Simulation summary

## Nb₂Ni₂In [#65], NM calculation
r²SCAN results
shear modulus: 71 GPa
Young's modulus: 187 GPa

## LuNiAl [P-62m]
r²SCAN results
shear modulus: 40 GPa
Young's modulus: 108 GPa